Compound  Symmetry  Case  Functional  Result
Mo3Al  Pm-3n  antimony diffusion via vacancies, starting from Sb_Mo + V_Mo, lowest-energy pair with Sb moved to the Al site  r2SCAN  magnetic moment of Sb in the lowest-energy state 0 μB; defect-induced volume change upon relaxation, lowest-energy state 1.8 Å3; closest Sb-Al contact in the lowest-energy structure 2.77 angstrom; closest Sb-Mo contact in the lowest-energy structure 2.78 angstrom
Ti2N  P4_2/mnm  antimony incorporated on the nitrogen sublattice (Sb_{N})  r2SCAN  Sb magnetic moment 0 μB; trace of the relaxation volume tensor 29.2 Å3; closest Sb-Ti contact 2.40 angstrom
NbSi2  P6222  added Sb atom, having taken the site of one Si, which it pushed off  r2SCAN  Sb magnetic moment 0 μB; trace of the relaxation volume tensor 26.3 Å3; closest Sb-Nb contact 2.70 angstrom; closest Sb-Si contact 2.71 angstrom
MoSi2  I4/mmm  one added atom of antimony, on a Si site, having kicked out the Si atom  r2SCAN  Sb magnetic moment 0 μB; trace of the relaxation volume tensor 28.6 Å3; closest Sb-Mo contact 2.69 angstrom; closest Sb-Si contact 2.74 angstrom